{"formula": "Nb4Au", "sg": "C2/m", "xc": "DFT (r2SCAN)", "remark": "without LO-TO splitting", "highest optical phonon frequency at Γ [cm⁻¹]": 214}
{"formula": "AgPt3Cu2Al2", "sg": "Fmmm", "xc": "r²SCAN+SOC", "electronic density of states near the Fermi level (within about 0.4 eV) [states/eV per atom]": 0.265}
{"formula": "MgCd3SeTe3", "sg": "P3m1", "xc": "LAK", "harmonic mean of the directional hole effective masses [mₑ]": 0.333}
{"formula": "thallium(I) iodate", "sg": "R3m", "xc": "PET-OMat-S (machine-learned potential)", "volume [A^3/atom]": 19.8}
{"formula": "Cu2ZnGeTe4", "sg": "I-42m", "xc": "WC", "volume [A^3/atom]": 27.0}
{"formula": "Mg2Ga", "sg": "P4/nmm", "case": "keeping the Mg2Si lattice", "xc": "vdW-DF3-opt2", "calculated band-gap energy [eV]": 0.00}
{"formula": "Pd4Ge", "sg": "Cmmm", "xc": "hybrid DFT (HSE06)", "electronic density of states near the Fermi level (within about 0.2 eV) [states/eV per atom]": 0.273, "Voigt–Reuss–Hill shear modulus [GPa]": 51.87, "Hill-averaged Young's modulus [GPa]": 140.2, "polycrystalline Poisson's ratio ν (Hill average)": 0.352, "longitudinal acoustic velocity (polycrystalline average) [km/s]": 4.651, "polycrystalline transverse sound velocity [km/s]": 2.224}
{"formula": "Mg2AgSb", "sg": "Fm-3m", "xc": "DFT-PBEsol", "softest optical mode frequency at q = 0 (negative if unstable) [cm⁻¹]": 65.31}
{"formula": "TiNiIrAl", "sg": "F-43m", "case": "at 8 GPa", "xc": "LDA (VWN)", "electronic density of states near the Fermi level (within about 0.2 eV) [states/eV per atom]": 0.714, "average band velocity magnitude at E_F [10⁵ m/s]": 3.428}
{"formula": "Ga2SbBi", "sg": "P-4m2", "xc": "DFT-PBEsol", "volume [A^3/atom]": 30.1}
{"formula": "NbWSi", "sg": "Pnma", "xc": "DFT-PBEsol", "θ_D from elastic constants [K]": 412.1}
{"formula": "Cu8PdPt", "sg": "P4/m", "xc": "DFT-PBEsol", "formation energy from the elements [eV/atom]": -0.08}